- single Co adatom on Al(111) with Mg in a quarter of its top layer: r2SCAN+rVV10 (remark: this method missed its lab check on metal adatoms; functionals disagree on its spin; the added element's arrangement is assumed; one such structure, met by chance) adsorption energy from the free atom, once it has entered or rearranged the surface -4.823 eV
- lone Co adatom on two epitaxial Al monolayers strained to the in-plane lattice of the underlying Ru(0001): r2SCAN+rVV10 (remark: this method missed its lab check on metal adatoms; probably depends on the cell's size; the added element's arrangement is assumed; one such structure, met by chance) adsorption energy from the free atom, once it has entered or rearranged the surface -4.964 eV
- single W adatom on Cu(111) with Ge in a quarter of its top layer: r2SCAN+rVV10 (remark: this method missed its lab check on metal adatoms; functionals disagree on its spin; the added element's arrangement is assumed; one such structure, met by chance) adsorption energy from the free atom, once it has entered or rearranged the surface -5.820 eV
- single Si adatom on Si(100)-(2×1), with one H on each dimer atom: r2SCAN+rVV10 (remark: not checked against measurements; one such structure, met by chance) adsorption energy from the free atom, once it has entered or rearranged the surface -3.541 eV
- single Hf adatom on a MoTe2 monolayer: r2SCAN+rVV10 (remark: this method missed its lab check on metal adatoms; one such structure, met by chance) adsorption energy from the free atom, once it has entered or rearranged the surface -4.607 eV
- W monomer on Rh(110): PBEsol (remark: the same calculation in r2SCAN+rVV10 missed its lab check on metal adatoms; one such structure, met by chance) adsorption energy from the free atom, once it has entered or rearranged the surface -9.203 eV